DFT results

CsVBr3 (space group P63/mmc), at 300 K; r2SCAN+U+rVV10; median group velocity of heat-carrying phonons along the direction of lowest thermal conductivity: 1.1 km s⁻¹; median heat-carrier lifetime in the least thermally conductive direction: 6.7 ps
K2Cu3US5 (space group Cmcm), at 300 K; r²SCAN; median group velocity of heat-carrying phonons along the direction of highest thermal conductivity: 1.5 km s⁻¹; median phonon lifetime (heat-carrying modes, κ_max direction): 8.1 ps
VOF3 (space group Pc), at 300 K; r2SCAN+rVV10; median group velocity of heat-carrying phonons along the direction of lowest thermal conductivity: 1.6 km s⁻¹; median heat-carrier lifetime in the least thermally conductive direction: 2.7 ps
BiYSe3 (space group R3m), at 300 K; r2SCAN+rVV10; median group velocity of heat-carrying phonons along the direction of highest thermal conductivity: 1.3 km s⁻¹; median phonon lifetime (heat-carrying modes, κ_max direction): 16 ps
Y2TlCsS4 (space group P-6m2), at 300 K; r2SCAN+rVV10; median group velocity of heat-carrying phonons along the direction of highest thermal conductivity: 1.7 km s⁻¹; median phonon lifetime (heat-carrying modes, κ_max direction): 4.8 ps
WGd3O6Cl3 (space group P63/m), at 600 K; r²SCAN; median group velocity of heat-carrying phonons along the direction of lowest thermal conductivity: 1.7 km s⁻¹; median heat-carrier lifetime in the least thermally conductive direction: 4.3 ps
Rh3CaB2 (space group P6/mmm), at 600 K; r²SCAN; median group velocity of heat-carrying phonons along the direction of highest thermal conductivity: 3.3 km s⁻¹; median phonon lifetime (heat-carrying modes, κ_max direction): 4.3 ps
In2CaSe4 (space group Cccm), at 300 K; r2SCAN+rVV10; median group velocity of heat-carrying phonons along the direction of highest thermal conductivity: 1.5 km s⁻¹; median phonon lifetime (heat-carrying modes, κ_max direction): 7.1 ps
PdSiSe3 (space group C2/m), at 600 K; r2SCAN+rVV10; median group velocity of heat-carrying phonons along the direction of highest thermal conductivity: 2.2 km s⁻¹; median phonon lifetime (heat-carrying modes, κ_max direction): 7.5 ps
Ag2O3 (space group Fdd2), at 600 K; r²SCAN; median group velocity of heat-carrying phonons along the direction of lowest thermal conductivity: 1.5 km s⁻¹; median heat-carrier lifetime in the least thermally conductive direction: 14 ps
Ga5As3S3 (space group Pmm2), at 600 K; r²SCAN; median group velocity of heat-carrying phonons along the direction of highest thermal conductivity: 2.0 km s⁻¹; median phonon lifetime (heat-carrying modes, κ_max direction): 19 ps
BaBiO4B (space group C2/m), at 300 K; r²SCAN; median group velocity of heat-carrying phonons along the direction of lowest thermal conductivity: 1.2 km s⁻¹; median heat-carrier lifetime in the least thermally conductive direction: 8.5 ps
SrMn2As2 (space group I4/mmm), at 300 K; r²SCAN; median group velocity of heat-carrying phonons along the direction of lowest thermal conductivity: 1.8 km s⁻¹; median heat-carrier lifetime in the least thermally conductive direction: 9.9 ps
berthierite (FeSb2S4) (space group Pnma), at 300 K; r²SCAN; median group velocity of heat-carrying phonons along the direction of lowest thermal conductivity: 1.4 km s⁻¹; median heat-carrier lifetime in the least thermally conductive direction: 28 ps
GaSrSbO (space group P63mc), at 600 K; r²SCAN; median group velocity of heat-carrying phonons along the direction of highest thermal conductivity: 1.6 km s⁻¹; median phonon lifetime (heat-carrying modes, κ_max direction): 7.2 ps
InTmBa2Se5 (space group Cmc21), at 300 K; r2SCAN+rVV10; median group velocity of heat-carrying phonons along the direction of lowest thermal conductivity: 1.3 km s⁻¹; median heat-carrier lifetime in the least thermally conductive direction: 22 ps
TaFeTe3 (space group P21/m), at 600 K; r2SCAN+rVV10; median group velocity of heat-carrying phonons along the direction of highest thermal conductivity: 1.3 km s⁻¹; median phonon lifetime (heat-carrying modes, κ_max direction): 9.1 ps
Ca2Sr2SbAsO (space group I4mm), at 300 K; r2SCAN+rVV10; median group velocity of heat-carrying phonons along the direction of lowest thermal conductivity: 2.1 km s⁻¹; median heat-carrier lifetime in the least thermally conductive direction: 20 ps
Al2MgSe4 (space group R-3m), at 600 K; r2SCAN+rVV10; median group velocity of heat-carrying phonons along the direction of highest thermal conductivity: 1.9 km s⁻¹; median phonon lifetime (heat-carrying modes, κ_max direction): 7.0 ps
Bi2HoO4I (space group P4/mmm), at 300 K; r²SCAN; median group velocity of heat-carrying phonons along the direction of lowest thermal conductivity: 1.5 km s⁻¹; median heat-carrier lifetime in the least thermally conductive direction: 43 ps
HP-KB3O5 (space group C2/c), at 300 K; r²SCAN; median group velocity of heat-carrying phonons along the direction of highest thermal conductivity: 2.5 km s⁻¹; median phonon lifetime (heat-carrying modes, κ_max direction): 1.7 ps
Al5As3S3 (space group Pmm2), at 600 K; r²SCAN; median group velocity of heat-carrying phonons along the direction of lowest thermal conductivity: 1.7 km s⁻¹; median heat-carrier lifetime in the least thermally conductive direction: 39 ps
PdMnTeO6 (space group P-31c), at 300 K; r2SCAN+U; median group velocity of heat-carrying phonons along the direction of lowest thermal conductivity: 2.0 km s⁻¹; median heat-carrier lifetime in the least thermally conductive direction: 16 ps
Ga2Mg2Te2S3 (space group P-3m1), at 300 K; r2SCAN+rVV10; median group velocity of heat-carrying phonons along the direction of lowest thermal conductivity: 1.3 km s⁻¹; median heat-carrier lifetime in the least thermally conductive direction: 40 ps
Cr2GaBiS6 (space group P21/m), at 600 K; r²SCAN; median group velocity of heat-carrying phonons along the direction of highest thermal conductivity: 1.8 km s⁻¹; median phonon lifetime (heat-carrying modes, κ_max direction): 6.0 ps
W2CrTe2Se4 (space group Pc), at 600 K; r2SCAN+rVV10; median group velocity of heat-carrying phonons along the direction of lowest thermal conductivity: 1.1 km s⁻¹; median heat-carrier lifetime in the least thermally conductive direction: 51 ps
PrKTe4 (space group P4/nbm), at 300 K; r2SCAN+rVV10; median group velocity of heat-carrying phonons along the direction of highest thermal conductivity: 1.4 km s⁻¹; median phonon lifetime (heat-carrying modes, κ_max direction): 10 ps
La4N2Te3 (space group C2/m), at 300 K; r2SCAN+rVV10; median group velocity of heat-carrying phonons along the direction of lowest thermal conductivity: 1.2 km s⁻¹; median heat-carrier lifetime in the least thermally conductive direction: 11 ps
RbZn4P3 (space group P4/mmm), at 300 K; r²SCAN; median group velocity of heat-carrying phonons along the direction of lowest thermal conductivity: 1.5 km s⁻¹; median heat-carrier lifetime in the least thermally conductive direction: 14 ps
matlockite-type BiOCl, at 300 K; r2SCAN+rVV10; median group velocity of heat-carrying phonons along the direction of lowest thermal conductivity: 1.4 km s⁻¹; median heat-carrier lifetime in the least thermally conductive direction: 26 ps
Co3BaO6 (space group C2/m), at 600 K; r2SCAN+U; median group velocity of heat-carrying phonons along the direction of highest thermal conductivity: 3.8 km s⁻¹; median phonon lifetime (heat-carrying modes, κ_max direction): 2.6 ps
GeSb (space group C2/m), at 600 K; r2SCAN+rVV10; median group velocity of heat-carrying phonons along the direction of lowest thermal conductivity: 0.82 km s⁻¹; median heat-carrier lifetime in the least thermally conductive direction: 19 ps